[DFT (r2SCAN)] InGaZnO4 in the amorphous phase, O atom (bonded to 1 In, 1 Ga and 1 Zn; 3.98 Å from the defect) at interstitial H (charge +1; as a hydroxyl; nearest metals Ga at 2.5 Å, Zn at 2.5 Å, Zn at 2.5 Å, Zn at 2.6 Å and Ga at 3.0 Å) (remark: not checked against measurements; a learned potential made the glass; without the cell's charged background, about 0.2 eV higher per unit of positive charge; with the core hole its sign may differ): initial-state O 1s binding-energy shift (relative to its element's mean in the defect-free film) = 0.14 eV, initial-state O 1s binding-energy shift (relative to the same atom without the defect) = 0.13 eV